DFT results

Within RPBE, the (110) surface of AgGaTe2 (I-42d) (remark: on (110), C next to Ga, O to Ga and Te) is found to have a RPBE transition-state energy for CO2 dissociation of 2.57 eV. Within RPBE, a (11-20) slab of In4HgAs4Se (R3m, No. 160) (remark: on (11−20), C next to In, O to As and In, at a higher saddle than the lowest, with the bond at 1.73 Å) is found to have a RPBE transition-state energy for CO2 dissociation of 2.35 eV.